Formula & Symmetry & Theory & Remark & Result \\
\hline
orthorhombic Cu2Se2TeZr & Imm2, No. 44 & HSE06 & doubtful & hole conductivity effective mass (directional harmonic mean) 0.699 m_0 \\
trigonal Te6TiWZr & P312, No. 149 & LDA & - & calculated band gap 0.00 eV \\